We ran r2SCAN+rVV10 on one Cl2 molecule in compacted SiO2 glass (at rest in the lowest-energy site of one cell, centered 2.48 Å from the nearest atom of the pristine glass, shortest contact Cl–O 2.61 Å) (remark: the glass is a bond-switching model; for the intact gas, which may also react with the glass) and found that its largest harmonic wavenumber of the guest species with the host immobilized is 550 cm^-1, its 2nd highest harmonic frequency from the guest-only partial Hessian is 180 cm^-1, its ω_harm of the guest (3rd highest mode, fixed host) is 170 cm^-1, its harmonic vibrational frequency of the guest's 4th highest mode with the glass atoms frozen is 120 cm^-1, its harmonic vibrational frequency of the guest's 5th highest mode with the glass atoms frozen is 110 cm^-1 and its harmonic vibrational frequency of the guest's 6th highest mode with the glass atoms frozen is 100 cm^-1.
We ran r2SCAN+rVV10 on one HCl molecule in Si36N22C28H54 model of a-SiCN:H at 39 at% H (at rest in the lowest-energy site of one cell, centered 2.37 Å from the nearest atom of the pristine glass, shortest contact H–N 2.00 Å) (remark: the glass is a bond-switching model; for the intact gas, which may also react with the glass) and found that its largest harmonic wavenumber of the guest species with the host immobilized is 2310 cm^-1, its 2nd highest harmonic frequency from the guest-only partial Hessian is 690 cm^-1, its ω_harm of the guest (3rd highest mode, fixed host) is 620 cm^-1, its harmonic vibrational frequency of the guest's 4th highest mode with the glass atoms frozen is 150 cm^-1, its harmonic vibrational frequency of the guest's 5th highest mode with the glass atoms frozen is 100 cm^-1 and its harmonic vibrational frequency of the guest's 6th highest mode with the glass atoms frozen is 80 cm^-1.
When one CO2 molecule in hydrogenated amorphous silicon carbide (SiC:H) with 42% H (modelled as Si40C44H60) (at one cell's bottleneck, centred 1.48 Å from the nearest atom of the undisturbed glass, closest contact C to H 2.00 Å, at the transition state) is calculated with r2SCAN+rVV10 (remark: the glass is a bond-switching model; for the intact gas, which may also react with the glass), the largest harmonic wavenumber of the guest species with the host immobilized is 2400 cm^-1, the 2nd highest harmonic frequency from the guest-only partial Hessian is 1340 cm^-1, the ω_harm of the guest (3rd highest mode, fixed host) is 610 cm^-1, the harmonic vibrational frequency of the guest's 4th highest mode with the glass atoms frozen is 520 cm^-1, the harmonic vibrational frequency of the guest's 5th highest mode with the glass atoms frozen is 270 cm^-1 and the harmonic vibrational frequency of the guest's 6th highest mode with the glass atoms frozen is 220 cm^-1.
When one triplet O2 molecule in organosilicate glass (SiCOH) with CH3/Si = 1 (Si22C22O33H66 model) (transition-state structure in one cell's limiting constriction, whose centre lies 1.19 Å from the nearest atom of the undistorted network, shortest contact 2.53 Å from guest O to host H) is calculated with r2SCAN+rVV10 (remark: the glass is a bond-switching model; the search can miss sites where the gas takes an electron or reacts; what the saddle joins is unconfirmed; one of the path's saddles is unconfirmed, so the barrier may be too low; the top is approximate, as no saddle converged), the largest harmonic wavenumber of the guest species with the host immobilized is 1630 cm^-1, the 2nd highest harmonic frequency from the guest-only partial Hessian is 110 cm^-1, the ω_harm of the guest (3rd highest mode, fixed host) is 100 cm^-1, the harmonic vibrational frequency of the guest's 4th highest mode with the glass atoms frozen is 80 cm^-1 and the harmonic vibrational frequency of the guest's 5th highest mode with the glass atoms frozen is 80 cm^-1.
When one HF molecule in Si36O75H6 model of amorphous SiO2 with a 1:6 OH-to-Si ratio (at rest in the lowest-energy site of one cell, centered 1.65 Å from the nearest atom of the pristine glass, shortest contact H–O 1.55 Å) is calculated with r2SCAN+rVV10 (remark: the glass is a bond-switching model), the largest harmonic wavenumber of the guest species with the host immobilized is 3130 cm^-1, the 2nd highest harmonic frequency from the guest-only partial Hessian is 950 cm^-1, the ω_harm of the guest (3rd highest mode, fixed host) is 820 cm^-1, the harmonic vibrational frequency of the guest's 4th highest mode with the glass atoms frozen is 240 cm^-1, the harmonic vibrational frequency of the guest's 5th highest mode with the glass atoms frozen is 190 cm^-1 and the harmonic vibrational frequency of the guest's 6th highest mode with the glass atoms frozen is 100 cm^-1.
When one H2O molecule in organosilicate glass (SiCOH) with two methyl groups to three Si (modelled as Si27C18O45H54) (at one cell's lowest site, centred 2.63 Å from the nearest atom of the undisturbed glass, closest contact H to O 2.05 Å, at rest) is calculated with r2SCAN+rVV10 (remark: the glass is a bond-switching model), the harmonic vibrational frequency of the guest's 7th highest mode with the glass atoms frozen is 130 cm^-1, the harmonic vibrational frequency of the guest's 8th highest mode with the glass atoms frozen is 100 cm^-1 and the harmonic vibrational frequency of the guest's 9th highest mode with the glass atoms frozen is 60 cm^-1.